DFT results

Calculations on RbKMnF6 [F-43m] (spins up-up-down-down) with r2SCAN yield a total magnetic moment per atom of 0.0 μB per atom.
With MACE-MPA-0 (machine-learned potential), we obtain for Ti2SiMoC4 [P3m1] (remark: without LO-TO splitting) a highest Γ-point phonon frequency of 561 cm-1.
Calculations on Mg2Al2Se5 [P-3m1] with GLLB-SC yield an effective mass of electrons of 0.23 m0.
With HSE12s, we obtain for Ba4AgAu2Bi [R3m] (R3m order with 50% unlike pairs) a density of states within about 0.4 eV of the Fermi energy of 0.545 states/eV per atom.